Simulation summary

hybrid DFT (HSE06) predicts that Ag2CuO4 (space group No. 14) has a mean atomic volume of 12.1 Å³/atom. hybrid DFT (HSE06) predicts that Al2GeO5 (space group No. 15) has a mean atomic volume of 9.0 Å³/atom. DFT (r2SCAN) predicts that Bi3PbTl4 (space group No. 139) has a mean atomic volume of 31.6 Å³/atom. DFT (r2SCAN) predicts that Cs3GaS3 (space group C2/m) has a mean atomic volume of 35.5 Å³/atom. DFT (r2SCAN) gives BaBiMg2Sb (space group No. 156) a mean atomic volume of 33.4 Å³/atom. DFT (r2SCAN) predicts that W5O12F2 (space group Cmmm) has a mean atomic volume of 13.9 Å³/atom. DFT (r2SCAN) gives Ti4N3 (space group Pm-3m) a mean atomic volume of 10.7 Å³/atom. DFT (r2SCAN) predicts that CTa3Zn3 (space group No. 227) has a mean atomic volume of 14.2 Å³/atom. DFT (r2SCAN) predicts that Cl4MgZn (space group No. 14) has a mean atomic volume of 23.8 Å³/atom. r2SCAN+rVV10 predicts that GeSbTe (space group No. 164) has a mean atomic volume of 29.1 Å³/atom. DFT (r2SCAN) gives C2TaW2 (space group No. 166) a mean atomic volume of 11.9 Å³/atom. DFT (r2SCAN) predicts that Hf2N3Sr (space group No. 164) has a mean atomic volume of 13.2 Å³/atom.